Calculated properties

According to DFT-r2SCAN, Al5InN6 in P2/m (remark: doubtful) has an average electron effective mass of 0.37 m_0.

At the HISS level, P4 Pt4 Zr3 in I4̄2m shows a cell volume per atom of 19.1 Å3/atom.

According to rVV10, C₇H₄Cl₂O in P2₁ has an average electron effective mass of 3.13 m_0.

At the PET-OMat-S (machine-learned potential) level, In1 La2 Mg1 Ni1 in P4/mmm (shear strain of +3% between the [110] and [001] directions) shows a ΔE vs. the undeformed cell of 1.369 meV/atom and a shear stress of 0.507 GPa.